First-principles data

orthorhombic calcium stannate, wavelength: 266, thickness: 1200, diameter: 40, bias: 3, gap: G0W0, bands: semilocal | a photodiode's simulation (drift-diffusion, with G0W0's gap and AMSET on r2SCAN's bands) | QE (λ = 266 nm) 0.00 % | bandwidth × quantum efficiency 0.00 GHz